- adsorbate-free α-Al2O3(0001), top Al atom (originally bonded to 3 O) carrying 3 Cl (the surface has 3 H on its O atoms), lateral cell area of 1.37 nm²: r2SCAN+rVV10 q_Bader(Al) 2.55 e, overall QTAIM (Bader) charge of the ligands -2.52 e, outward displacement of the Al atom 1.10 Å, shortest bond length between the Al atom and the surface 1.87 Å, Nb(Al–surface), remaining 3